r2SCAN+U predicts that In₂MoSbO₈ in Cmmm, orthorhombic has an E_form of -1.89 eV atom⁻¹. r²SCAN gives Ba2TaN3 in C2/c an E_form of -1.32 eV atom⁻¹. r2SCAN+rVV10 gives Cs2LiScI6 in P-3m1 an E_form of -1.61 eV atom⁻¹. r²SCAN gives Cu2InAlSe4 in I-42m an E_form of -0.65 eV atom⁻¹.